Computed values

According to DFT (r2SCAN), Mg2Si2P3Sb (C2) (constrained to the Mg2Si2P3As lattice) (remark: doubtful) has a static dielectric constant of 10.8.

According to hybrid DFT (HSE06), Cs4TlCl5 (I4) (+2.4% uniaxial deformation along [100], cell otherwise fixed) has a theoretical band gap of 5.27 eV.

According to DFT (r2SCAN), Au3Ga3SSe5 (Cm) (constrained to the In3Ga3SSe5 lattice) has a theoretical band gap of 0.00 eV.

At the DFT-PBEsol level, GeO2 (germanium oxide) (P1) shows a lowest optical phonon at the zone centre (negative if imaginary) of 22.36 cm⁻¹.

At the DFT (r2SCAN) level, Ti4NbWAl6 (C2/m) shows a volume of 15.9 Å³/atom.

At the PET-OMAD-S+D3(BJ) (machine-learned potential) level, CuInSnS4 (I-4) (remark: doubtful) shows a mean lattice thermal conductivity at 300 K of 3.697 W/(m K), a lattice thermal conductivity across the c axis at 300 K of 3.267 W/(m K), a lattice thermal conductivity along the c axis at 300 K of 4.557 W/(m K) and a mean lattice thermal conductivity at 300 K with a single isotope of each element of 3.735 W/(m K).

According to r2SCAN-L, CsAuC2 (P42/mmc) has a formation energy of 0.03 eV/atom.

According to MACE-MPA-0 (machine-learned potential), Au7Sn (Fm-3m) has a lowest optical phonon at the zone centre (negative if imaginary) of 35.28 cm⁻¹.

According to DFT (r2SCAN), Pb3S2Se (I4/mmm) (pressure: 4 GPa) has a volume of 25.9 Å³/atom.

According to DFT (r2SCAN), Y2CoCuC (P4/mmm) has a volume of 17.4 Å³/atom.

At the r2SCAN+rVV10 level, Ba3Al4O9 (R-3m) shows a mean electron effective mass of 0.91 m_e.

According to BEEF-vdW, CsRbO2Cl (Cm) (remark: doubtful: the average over energy may be far from the value at the Fermi level itself, and can even change the other way) has a density of states within about 0.4 eV of the Fermi level of 1.093 states/eV per atom.